{"formula": "GaHf3Rh6Zn2", "sg": "Immm, No. 71", "xc": "OFR2", "density of states within about 0.4 eV of the Fermi energy [states/eV per atom]": 0.462}
{"formula": "CrTa2V2W", "sg": "P4mm, No. 99", "xc": "r2SCAN meta-GGA", "density of states within about 0.4 eV of the Fermi energy [states/eV per atom]": 1.066, "highest zone-center phonon frequency of the computed cell [cm^-1]": 299.7, "mixing energy relative to Ta4WCr and V4WCr in the P4/mmm structure [meV/atom]": 20.45}
{"formula": "LuWO4", "sg": "P2/c", "case": "+2.4% biaxial strain in the (010) plane", "xc": "DFT (PBEsol)", "density of states within about 0.4 eV of the Fermi energy [states/eV per atom]": 0.486, "strain energy [meV/atom]": 11.32, "average in-plane normal stress (+ tensile, − compressive) [GPa]": 6.361}
{"formula": "PbRh10Sn", "sg": "C2/m, No. 12", "case": "ε_[100] = +2%, uniaxial", "xc": "DFT-LDA", "density of states within about 0.4 eV of the Fermi energy [states/eV per atom]": 1.209, "strain energy [meV/atom]": 3.944, "longitudinal stress in uniaxial tension (+) or compression (−) [GPa]": 4.360}
{"formula": "As4CaLa2Pd4Sr", "sg": "C2/m, No. 12", "xc": "DFT (PBEsol)", "density of states within about 0.4 eV of the Fermi energy [states/eV per atom]": 0.371, "Voigt–Reuss–Hill shear modulus [GPa]": 35.39, "polycrystalline Young's modulus (Hill) [GPa]": 93.28, "highest zone-center phonon frequency of the computed cell [cm^-1]": 233.0, "mixing energy relative to SrLaPd2As2 and CaLaPd2As2 in the P-3m1 structure [meV/atom]": 4.876, "ν_VRH": 0.318}
{"formula": "NbVF6", "sg": "I4/mmm", "case": "+1% uniaxial strain along [110]", "xc": "AM05", "density of states within about 0.4 eV of the Fermi energy [states/eV per atom]": 0.525, "maximum spin magnetic moment on a single atom [Bohr magnetons]": 2.283}
{"formula": "Ag3In3Te5Se", "sg": "Cm", "xc": "HSE06 hybrid DFT", "density of states within about 0.4 eV of the Fermi energy [states/eV per atom]": 0.290, "mixing energy relative to AgInSe2 and AgInTe2 in the R-3m structure [meV/atom]": 5.794}
{"formula": "TaPt2", "sg": "Cmcm", "xc": "DFT (PBEsol)", "density of states within about 0.4 eV of the Fermi energy [states/eV per atom]": 0.472}
{"formula": "Ru6Si4Zr", "sg": "P-6m2, No. 187", "xc": "r2SCAN+rVV10", "density of states within about 0.4 eV of the Fermi energy [states/eV per atom]": 0.783}
{"formula": "CN5Nb6", "sg": "P-31m, No. 162", "xc": "DFT-LDA", "density of states within about 0.4 eV of the Fermi energy [states/eV per atom]": 0.283}
{"formula": "Al4AsN3", "sg": "Cm, No. 8", "xc": "r2SCAN+SOC", "density of states within about 0.4 eV of the Fermi energy [states/eV per atom]": 0.033}
{"formula": "Sr5CaAg4Zn2", "sg": "C2/m", "case": "at 2 GPa", "xc": "DFT (PBEsol)", "density of states within about 0.4 eV of the Fermi energy [states/eV per atom]": 0.715}
{"formula": "TiCoNiZn", "sg": "F222", "xc": "HSE06 hybrid DFT", "remark": "doubtful: the average over energy may be far from the value at the Fermi level itself, and can even change the other way", "density of states within about 0.4 eV of the Fermi energy [states/eV per atom]": 0.330}
{"formula": "MoTaW4", "sg": "Pm, No. 6", "xc": "optB86b-vdW", "density of states within about 0.4 eV of the Fermi energy [states/eV per atom]": 0.437}
{"formula": "SrMo2SiGeC", "sg": "P4mm", "xc": "r2SCAN+SOC", "density of states within about 0.4 eV of the Fermi energy [states/eV per atom]": 0.428, "mixing energy relative to SrMo2Si2C and SrMo2Ge2C in the P4/mmm structure [meV/atom]": -3.891}
{"formula": "Ag2AlInSc2", "sg": "Pm, No. 6", "xc": "r2SCAN meta-GGA", "density of states within about 0.4 eV of the Fermi energy [states/eV per atom]": 0.638, "highest zone-center phonon frequency of the computed cell [cm^-1]": 275.8, "mixing energy relative to ScAgIn and ScAgAl in the P-6m2 structure [meV/atom]": 12.52}